Computed values

## Ga12PdY4 (Im-3m, no. 229), Sc replacing Y, Sc doping level: 12.5%
HSE06 results
remark: doubtful
density of states within about 0.4 eV of the Fermi level: 0.203 states/eV per atom

## Nb4Ru5Ir (P-1), neutral Ir-on-Nb antisite (12-fold site), 30-atom cell
BEEF-vdW results
density of states within about 0.4 eV of the Fermi level: 0.725 states/eV per atom

## NbVSb4 (Cm), Ti substituting for Nb, 1 in 6
PBEsol results
density of states within about 0.4 eV of the Fermi level: 0.390 states/eV per atom

## AgAu5 (P4/mmm, no. 123), neutral Au vacancy defect (site 2 of 3), supercell size: 24 atoms
r²SCAN results
density of states within about 0.4 eV of the Fermi level: 0.289 states/eV per atom